Computed values

According to mBEEF, ScGaAl2N4 (P3m1) (-0.5% uniaxial strain along [0001]) has a volume of 11.6 Å³/atom. According to MACE-MPA-0 (machine-learned potential), Sr2PtAl2Ga (P-6m2) has an elastic constant C44 of 24.99 GPa, a Poisson's ratio (Hill average) of 0.288, a longitudinal speed of sound in a polycrystal of 3.924 km/s, a transverse speed of sound in a polycrystal of 2.142 km/s and an elastic Debye temperature of 239.5 K. At the optB88-vdW level, YRhPtPd intermetallic (Pmmm, No. 47) shows a formation energy of -0.82 eV/atom. According to HSE, TaZrN₂ (tantalum zirconium nitride) (P6̄2m, No. 189) has a density of states within about 0.4 eV of the Fermi level of 0.427 states/eV per atom.